r2SCAN with HSE06 band edges run on Nb on AlSb(001) (remark: this method failed a lab check: a barrier's change between two contacts on one III–V crystal; this method failed a lab check: a barrier's change between two nitrides or other such compounds on Si or Ge) finished: n-type Schottky barrier height = 1.01 eV, p-type Schottky barrier height = 0.561 eV